W2YLiO8 (P2/c, monoclinic) by DFT-r2SCAN => mean on site force constant (Li) 38 N/m, mean on site force constant (Y) 207 N/m, mean on site force constant (W) 815 N/m, mean on site force constant (O) 263 N/m
ZnBa2S3 (Pnma, orthorhombic) by r²SCAN+rVV10 => mean on site force constant (Ba) 81 N/m, mean on site force constant (Zn) 91 N/m, mean on site force constant (S) 90 N/m
LaRhB2O6 (R-3, rhombohedral) by DFT-r2SCAN => mean on site force constant (La) 154 N/m, mean on site force constant (Rh) 513 N/m, mean on site force constant (B) 602 N/m, mean on site force constant (O) 332 N/m
ScCrV2O6 (P1) by r²SCAN+U => mean on site force constant (Sc) 251 N/m, mean on site force constant (Cr) 325 N/m, mean on site force constant (V) 293 N/m, mean on site force constant (O) 212 N/m
plumboselite (Pb3O2(SeO3)) (Cmc21) by r²SCAN+rVV10 => mean on site force constant (Pb) 142 N/m, mean on site force constant (Se) 534 N/m, mean on site force constant (O) 175 N/m
K3ScSb2O6 (P-3m1) by DFT-r2SCAN => mean on site force constant (K) 48 N/m, mean on site force constant (Sc) 206 N/m, mean on site force constant (Sb) 420 N/m, mean on site force constant (O) 177 N/m
In2GaAs3 (I-4m2) by r²SCAN+rVV10 => mean on site force constant (In) 140 N/m, mean on site force constant (Ga) 129 N/m, mean on site force constant (As) 160 N/m
SnMgDy (I4/mmm, tetragonal) by DFT-r2SCAN => mean on site force constant (Dy) 98 N/m, mean on site force constant (Mg) 64 N/m, mean on site force constant (Sn) 101 N/m
Sr2SnS4 (Ama2) by r²SCAN+rVV10 => mean on site force constant (Sr) 71 N/m, mean on site force constant (Sn) 246 N/m, mean on site force constant (S) 109 N/m
VCa2O4 (I-42d, tetragonal) by r²SCAN+U => mean on site force constant (Ca) 140 N/m, mean on site force constant (V) 515 N/m, mean on site force constant (O) 191 N/m
Sr2GeSe2S2 (P2_1/m, monoclinic) by r²SCAN+rVV10 => mean on site force constant (Sr) 62 N/m, mean on site force constant (Ge) 257 N/m, mean on site force constant (Se) 91 N/m, mean on site force constant (S) 129 N/m
PdNa2C2 (P-3m1, trigonal) by DFT-r2SCAN => mean on site force constant (Na) 37 N/m, mean on site force constant (Pd) 179 N/m, mean on site force constant (C) 504 N/m
Pb2HgO2Cl2 (C2/m) by r²SCAN+rVV10 => mean on site force constant (Pb) 94 N/m, mean on site force constant (Hg) 213 N/m, mean on site force constant (O) 153 N/m, mean on site force constant (Cl) 31 N/m
alpha-CrPO4 by r²SCAN+U => mean on site force constant (Cr) 380 N/m, mean on site force constant (P) 986 N/m, mean on site force constant (O) 367 N/m
Cu3Sr2O4Br2 (I4/mmm, tetragonal) by DFT-r2SCAN => mean on site force constant (Sr) 91 N/m, mean on site force constant (Cu) 229 N/m, mean on site force constant (O) 163 N/m, mean on site force constant (Br) 44 N/m
Cu2YKO4 (P4/mmm, tetragonal) by DFT-r2SCAN => mean on site force constant (K) 52 N/m, mean on site force constant (Y) 180 N/m, mean on site force constant (Cu) 229 N/m, mean on site force constant (O) 153 N/m
KCsSiSeS2 (C2/m, monoclinic) by r²SCAN+rVV10 => mean on site force constant (Cs) 32 N/m, mean on site force constant (K) 26 N/m, mean on site force constant (Si) 286 N/m, mean on site force constant (Se) 111 N/m, mean on site force constant (S) 134 N/m
Zr5Sb3S (P6_3/mcm, hexagonal) by DFT-r2SCAN => mean on site force constant (Zr) 134 N/m, mean on site force constant (Sb) 149 N/m, mean on site force constant (S) 159 N/m
MnZrP (Pnma, orthorhombic) by DFT-r2SCAN => mean on site force constant (Zr) 206 N/m, mean on site force constant (Mn) 162 N/m, mean on site force constant (P) 197 N/m
AlGaBaTe4 (P4/nbm, tetragonal) by r²SCAN+rVV10 => mean on site force constant (Ba) 52 N/m, mean on site force constant (Ga) 122 N/m, mean on site force constant (Al) 134 N/m, mean on site force constant (Te) 95 N/m
PdGeO4 (C2/m, monoclinic) by r²SCAN+rVV10 => mean on site force constant (Pd) 681 N/m, mean on site force constant (Ge) 377 N/m, mean on site force constant (O) 262 N/m
BiRhSe (P213) by DFT-r2SCAN => mean on site force constant (Bi) 169 N/m, mean on site force constant (Rh) 189 N/m, mean on site force constant (Se) 145 N/m
Rh4NdB4 (P4_2/nmc, tetragonal) by DFT-r2SCAN => mean on site force constant (Nd) 144 N/m, mean on site force constant (Rh) 195 N/m, mean on site force constant (B) 134 N/m
LiSiB6 (Cmce, orthorhombic) by DFT-r2SCAN => mean on site force constant (Li) 53 N/m, mean on site force constant (Si) 330 N/m, mean on site force constant (B) 328 N/m